Computed values

## Al1 Ba1 Ga1 Se4 [P4/nbm], biaxially strained by +1.5% in the (001) plane
DFT-r2SCAN results
theoretical minimum direct band gap: 2.707 eV

## Mg4ZnS4Te [Imm2]
DFT-HSE06 results
theoretical minimum direct band gap: 2.609 eV

## CuAlSTe [Cc]
AM05 results
theoretical minimum direct band gap: 1.271 eV

## S1 Sn1 [Cmc2_1]
optB86b-vdW results
theoretical minimum direct band gap: 0.900 eV
experimental value: S1 Sn1 (orthorhombic, Pnma): smallest direct gap = 1.3 eV (approximate)

## Bi1 F4 K1 [P4/mmm]
DFT-HSE06 results
theoretical minimum direct band gap: 6.630 eV

## Zr3PbO8 [P-43m]
PBE0 results
theoretical minimum direct band gap: 4.654 eV

## BaMoO4 [I41/amd]
DFT-HSE06 results
theoretical minimum direct band gap: 5.473 eV
experimental value: BaMoO4 (scheelite, I41/a): optical gap = 4.3 eV (powder, solid-state synthesis at 900 C, crystallite size 154 nm, UV-Vis absorption)

## SbGaSSe2 [R3m]
B3PW91 results
theoretical minimum direct band gap: 1.707 eV